First-principles data

melt-quenched amorphous InGaZnO4 (quench rate 270 K/ps), O atom (bonded to 1 In and 2 Ga; 2.77 Å from the defect) at an O vacancy holding one H (charge -1; as H on metal; the missing O was bonded to 1 In, 1 Ga and 2 Zn; nearest metals Zn at 1.8 Å, In at 2.0 Å, Ga at 2.2 Å, Zn at 2.3 Å and In at 3.4 Å) by HSE06 on r2SCAN geometries (remark: such values missed their lab check; a learned potential made the glass; it may ionize in a larger cell; metals trap two of the electrons, and in HSE06 such forms are almost never as stable as charge +1; includes a lasting rearrangement of the glass) → NQCC C_Q for ¹⁷O 5.86 MHz